| formula | case | functional | remark | result |
|---|---|---|---|---|
| He + I system (two neutral atoms in free space) | lowest potential curve found, separated-atom asymptote set to zero | scalar-relativistic Hartree-Fock | not checked against measurements | E_int at R = 0.8 Å 64.13 eV; E_int at R = 0.9 Å 41.33 eV; E_int at R = 1 Å 27.42 eV; E_int at R = 1.1 Å 18.79 eV; E_int at R = 1.2 Å 13.24 eV; E_int at R = 1.3 Å 9.532 eV |
| B + Os system (two neutral atoms in free space) | lowest potential curve found, separated-atom asymptote set to zero | scalar-relativistic LDA | not checked against measurements | E_int at R = 0.2 Å 6051.0 eV; E_int at R = 0.25 Å 3690.3 eV; E_int at R = 0.3 Å 2410.4 eV; E_int at R = 0.35 Å 1632.8 eV; E_int at R = 0.4 Å 1132.8 eV; E_int at R = 0.45 Å 804.8 eV |
| Ni + Cs system (two neutral atoms in free space) | lowest potential curve found, separated-atom asymptote set to zero | scalar-relativistic Hartree-Fock | not checked against measurements | E_int at R = 2.2 Å 3.885 eV |
| an isolated pair of neutral Mn and Ni atoms | lowest electronic state found, relative to the separate atoms | scalar-relativistic LDA | not checked against measurements | E_int at R = 0.25 Å 7561.7 eV; E_int at R = 0.3 Å 4871.2 eV; E_int at R = 0.35 Å 3313.0 eV; E_int at R = 0.4 Å 2350.2 eV; E_int at R = 0.45 Å 1626.3 eV; E_int at R = 0.5 Å 1131.1 eV |
| Al + S system (two neutral atoms in free space) | lowest potential curve found, separated-atom asymptote set to zero | scalar-relativistic CCSD(T) | not checked against measurements | E_int at R = 0.4 Å 1020.2 eV; E_int at R = 0.45 Å 771.6 eV; E_int at R = 0.5 Å 568.0 eV; E_int at R = 0.6 Å 320.6 eV; E_int at R = 0.7 Å 193.2 eV; E_int at R = 0.8 Å 123.3 eV |
| an isolated pair of neutral Be and In atoms | lowest electronic state found, relative to the separate atoms | scalar-relativistic Hartree-Fock | not checked against measurements | E_int at R = 0.125 Å 8976.1 eV; E_int at R = 0.15 Å 6534.1 eV; E_int at R = 0.2 Å 3884.7 eV; E_int at R = 0.25 Å 2480.5 eV; E_int at R = 0.3 Å 1638.5 eV; E_int at R = 0.35 Å 1121.3 eV |
| Ir + Ir system (two neutral atoms in free space) | lowest potential curve found, separated-atom asymptote set to zero | scalar-relativistic LDA | not checked against measurements | E_int at R = 0.45 Å 7753.2 eV; E_int at R = 0.5 Å 5413.4 eV; E_int at R = 0.6 Å 2755.1 eV; E_int at R = 0.7 Å 1514.2 eV; E_int at R = 0.8 Å 866.4 eV; E_int at R = 0.9 Å 508.3 eV |
| an isolated pair of neutral Ne and Pt atoms | lowest electronic state found, relative to the separate atoms | scalar-relativistic Hartree-Fock | not checked against measurements; lacks spin-orbit coupling, which matters here | E_int at R = 1.5 Å 9.022 eV; E_int at R = 1.6 Å 6.095 eV; E_int at R = 1.8 Å 2.962 eV; E_int at R = 2 Å 1.419 eV; E_int at R = 2.2 Å 0.738 eV; E_int at R = 2.4 Å 0.411 eV |
| Br + Hg system (two neutral atoms in free space) | lowest potential curve found, separated-atom asymptote set to zero | scalar-relativistic LDA | not checked against measurements | E_int at R = 0.8 Å 615.9 eV; E_int at R = 0.9 Å 377.8 eV; E_int at R = 1 Å 234.0 eV; E_int at R = 1.1 Å 147.1 eV; E_int at R = 1.2 Å 93.69 eV; E_int at R = 1.3 Å 60.18 eV |
| Zn + Y system (two neutral atoms in free space) | lowest potential curve found, separated-atom asymptote set to zero | scalar-relativistic ωB97M-V | not checked against measurements | E_int at R = 2 Å 3.340 eV; E_int at R = 2.2 Å 1.716 eV; E_int at R = 2.4 Å 0.838 eV; E_int at R = 2.6 Å 0.300 eV; E_int at R = 2.8 Å 0.042 eV |
| an isolated pair of neutral B and Lu atoms | lowest electronic state found, relative to the separate atoms | scalar-relativistic PBE0 | not checked against measurements | E_int at R = 0.15 Å 10519.3 eV; E_int at R = 0.2 Å 5796.5 eV; E_int at R = 0.25 Å 3506.8 eV; E_int at R = 0.3 Å 2277.9 eV; E_int at R = 0.35 Å 1544.1 eV; E_int at R = 0.4 Å 1072.8 eV |
| an isolated pair of neutral Ca and Re atoms | lowest electronic state found, relative to the separate atoms | scalar-relativistic CCSD(T) | not checked against measurements | E_int at R = 0.7 Å 637.9 eV; E_int at R = 0.8 Å 378.4 eV; E_int at R = 0.9 Å 229.7 eV |
| Kr + Ba system (two neutral atoms in free space) | lowest potential curve found, separated-atom asymptote set to zero | scalar-relativistic MP2 | not checked against measurements | E_int at R = 0.4 Å 5408.8 eV; E_int at R = 0.45 Å 3848.2 eV; E_int at R = 0.5 Å 2844.4 eV; E_int at R = 0.6 Å 1660.0 eV; E_int at R = 0.7 Å 993.6 eV; E_int at R = 0.8 Å 607.1 eV |
| Zn + Kr system (two neutral atoms in free space) | lowest potential curve found, separated-atom asymptote set to zero | scalar-relativistic Hartree-Fock | not checked against measurements | E_int at R = 2 Å 3.910 eV; E_int at R = 2.2 Å 2.381 eV; E_int at R = 2.4 Å 1.508 eV; E_int at R = 2.6 Å 0.972 eV; E_int at R = 2.8 Å 0.629 eV; E_int at R = 3 Å 0.405 eV |
| Cu + Sb system (two neutral atoms in free space) | lowest potential curve found, separated-atom asymptote set to zero | scalar-relativistic PBE0 | not checked against measurements | E_int at R = 0.3 Å 9114.6 eV; E_int at R = 0.35 Å 6117.4 eV; E_int at R = 0.4 Å 4288.4 eV; E_int at R = 0.45 Å 3066.7 eV; E_int at R = 0.5 Å 2181.8 eV; E_int at R = 0.6 Å 1170.2 eV |
| Na + Sc system (two neutral atoms in free space) | lowest potential curve found, separated-atom asymptote set to zero | scalar-relativistic Hartree-Fock | not checked against measurements | E_int at R = 1.5 Å 10.95 eV; E_int at R = 1.6 Å 8.039 eV; E_int at R = 1.8 Å 4.739 eV; E_int at R = 2 Å 3.041 eV; E_int at R = 2.2 Å 2.062 eV; E_int at R = 2.4 Å 1.446 eV |